Computed values

## otherwise H-covered Si(001)-2×1, reaction Si2H5* + H* → SiH2* + SiH4(g) (elimination from an adsorbed fragment; the group's SiH3 leaves with the other site's H, and its Si atom bonds to that site) at the two atoms of one dimer (Si-Si2H5 and Si-H), 2.36 nm² cell
transition-state theory on rev-vdW-DF2//r²SCAN+rVV10 results
remark: not checked against measurements
log10 of the rate constant of crossing the barrier in s⁻¹ (400 °C): -4.1
log10 of the rate constant of crossing the barrier in s⁻¹ (600 °C): 0.1
log10 of the rate constant of crossing the barrier in s⁻¹ (800 °C): 2.7
log10 of the rate constant of crossing the barrier in s⁻¹ (1000 °C): 4.5

## gas-phase dissociative electron attachment e⁻ + Ni(C2Me2)(CO)2 → Ni(C2Me2)(CO)⁻ + CO, C2Me2: 2-butyne
ωB97M-V//ωB97X-D3(BJ) results
remark: not checked against measurements; the double hybrid and the other functionals disagree
thermochemical threshold energy at 0 K: 1.09 eV